Compound & Space group & System & Method & Cell volume per atom [A^3/atom] \\
\hline
Mn2Pd3 & I4/mmm & spins parallel & DFT-PBEsol & 14.4 \\